Simulation summary

crystal, symmetry, case, theory, remark, result, experimental value
Mg2 O6 Si1 Ti1, "R3, No. 146", "+3% uniaxial strain along [0001], other dimensions held", DFT (PBEsol), doubtful: it includes the strain energy of another functional's geometry, elastic strain energy 13.46 meV/atom, -
BaPbNb2O6, P4/mmm, -, DFT (PBEsol), -, min. optical phonon freq. at Γ (imag. as negative) -35.72 cm⁻¹, -
PtCoIr2O6, P2/m, -, PBE+U, -, a-axis length 6.141 Å; unit-cell edge length b 3.208 Å; length of lattice vector c 6.189 Å; conventional unit-cell parameter β 109.3 deg, -
8H-SiC, P63mc, -, r2SCAN meta-GGA, -, theoretical lowest direct band-gap energy E_dir 3.274 eV, "SiC (cubic, F-43m): smallest direct gap = 6.0 eV (300 K)"